CsAlS2O8 in P-3m1, No. 164 was studied in r²SCAN, where its me* in the ab plane equals 0.51 m0 and its electron mass parallel to the c-axis equals 0.55 m0.
Within r²SCAN+rVV10, Ag2PtBr6 in R-3 is found to have a me* in the ab plane of 1.9 m0 and an electron mass parallel to the c-axis of 1.3 m0.
Within r²SCAN+rVV10, C22H16Ag4N14O12 in P-1, No. 2 is found to have an electron effective mass along a of 1.7 m0.
UCe2Li3S6 in C2/m, No. 12 was studied in r²SCAN, where its me*[010] equals 0.65 m0, its electron effective mass at 9° from the a axis equals 0.66 m0 and its electron effective mass at 9° from the normal to the ab plane equals 0.70 m0.
Np3HgTl2O12 in C2/m, No. 12 was studied in r²SCAN, where its me*[010] equals 24 m0.
Within r²SCAN+rVV10, PuCs2I2Cl4 in C2/m, No. 12 is found to have an electron effective mass at 17° from the normal to the ab plane of 6.1 m0 and a me*[010] of 17 m0.
Within r²SCAN, Y2S3 in Pnma, No. 62 is found to have a me*[010] of 0.39 m0, an electron mass parallel to the c-axis of 0.51 m0 and an electron effective mass along a of 0.61 m0.
YO4N in Aem2, No. 39 was studied in r²SCAN+rVV10, where its me*[010] equals 2.7 m0, its electron mass parallel to the c-axis equals 4.1 m0 and its electron effective mass along a equals 8.1 m0.
C40H26K2O8 in C2/c, No. 15 was studied in r²SCAN+rVV10, where its electron effective mass along a direction 6° from [001] equals 3.2 m0, its me* (6° from a*) equals 13 m0 and its me*[010] equals 17 m0.
Within r²SCAN, Bi11O16(PO4) in P1 is found to have a me* (14° from [101]) of 2.9 m0, a me* (18° from [011]) of 12 m0 and a me* (4° from [11−1]) of 16 m0.
ScCuBaSe3 in Cmcm, No. 63 was studied in r²SCAN, where its electron effective mass along a equals 0.39 m0, its me*[010] equals 1.2 m0 and its electron mass parallel to the c-axis equals 1.2 m0.
C10H8N2O2 in C2/c, No. 15 was studied in r²SCAN+rVV10, where its electron effective mass at 5° from the a axis equals 5.1 m0, its electron effective mass at 5° from the normal to the ab plane equals 7.0 m0 and its me*[010] equals 11 m0.
Within r²SCAN, KCrUO9N in P21/c, No. 14 is found to have an electron mass parallel to the c-axis of 7.7 m0 and a me*[010] of 8.3 m0.
V3O7 in Pmmn, No. 59 was studied in r²SCAN+U+rVV10, where its electron effective mass along a equals 2.1 m0 and its me*[010] equals 27 m0.
Fe4Bi3LaO12 in Pm, No. 6 was studied in r²SCAN+U, where its electron effective mass along a direction 10° from [001] equals 4.8 m0, its me*[010] equals 7.0 m0 and its me* (10° from a*) equals 7.0 m0.
Sr6Sb2AsP in P21/c was studied in r²SCAN+rVV10, where its me*[010] equals 0.22 m0, its electron effective mass at 2° from the a axis equals 0.23 m0 and its electron effective mass at 2° from the normal to the ab plane equals 0.31 m0.
Within r²SCAN, OsCs5O6 in C2/m, No. 12 is found to have a me* (2° from [101]) of 1.8 m0, a me* (4° from [10−1]) of 3.4 m0 and a me*[010] of 8.0 m0.
β-AgVO3 in Cm was studied in r²SCAN, where its electron effective mass at 6° from the normal to the ab plane equals 2.7 m0, its me*[010] equals 3.5 m0 and its electron effective mass at 6° from the a axis equals 13 m0.
Within r²SCAN, RbLiSeO3·2H2O in P1, No. 1 is found to have an electron effective mass at 8° from the a axis of 0.77 m0, an electron effective mass at 11° from the b axis of 1.2 m0 and an electron effective mass at 8° from the normal to the ab plane of 2.3 m0.
Within r²SCAN, NbAgK2O4 in I-4, No. 82 is found to have a me* in the ab plane of 0.78 m0 and an electron mass parallel to the c-axis of 0.87 m0.
Tl3(HSeO4)(SeO4) in Cm was studied in r²SCAN, where its electron effective mass at 9° from the normal to the ab plane equals 1.1 m0, its me*[010] equals 1.4 m0 and its electron effective mass at 9° from the a axis equals 3.3 m0.
In2KBr3 in I4/mmm, No. 139 was studied in r²SCAN+rVV10, where its me* in the ab plane equals 0.27 m0 and its electron mass parallel to the c-axis equals 0.77 m0.
Within r²SCAN, GeRuS in Pmn21, No. 31 is found to have an electron effective mass along a of 1.1 m0, an electron mass parallel to the c-axis of 1.3 m0 and a me*[010] of 3.5 m0.
VCaNaCl6 in P-31c, No. 163 was studied in r²SCAN+U+rVV10, where its me* in the ab plane equals 10 m0 and its electron mass parallel to the c-axis equals 8.0 m0.
BaMnPF in P4/nmm was studied in r²SCAN, where its me* in the ab plane equals 2.2 m0 and its electron mass parallel to the c-axis equals 35 m0.
Within r²SCAN+U, Li2CrVP2O10H2 in P-1, No. 2 is found to have an electron effective mass along a of 5.0 m0 and an electron effective mass at 8° from the b axis of 26 m0.
TbKS2 in R-3m, No. 166 was studied in r²SCAN+rVV10, where its me* in the ab plane equals 0.49 m0 and its electron mass parallel to the c-axis equals 0.71 m0.
Ni5Li4O10 in P-1, No. 2 was studied in r²SCAN+U, where its me* (19° from [111]) equals 2.1 m0, its me* (9° from [01−1]) equals 2.8 m0 and its electron effective mass at 3° from the a axis equals 11 m0.
Within r²SCAN, ZnCN2 in R-3m is found to have a me* in the ab plane of 0.78 m0 and an electron mass parallel to the c-axis of 0.53 m0.
TbSrTlBr6 in P-31c, No. 163 was studied in r²SCAN+rVV10, where its me* in the ab plane equals 1.5 m0 and its electron mass parallel to the c-axis equals 1.1 m0.
Within r²SCAN+rVV10, AsHSe2 in P-1, No. 2 is found to have a me* (4° from [1−10]) of 0.13 m0, a me* (6° from [110]) of 0.32 m0 and an electron effective mass along a direction 4° from [001] of 0.88 m0.
Within r²SCAN, UAg2Na2S4 in C2/m, No. 12 is found to have an electron effective mass at 4° from the a axis of 2.6 m0, a me*[010] of 3.5 m0 and an electron effective mass at 4° from the normal to the ab plane of 12 m0.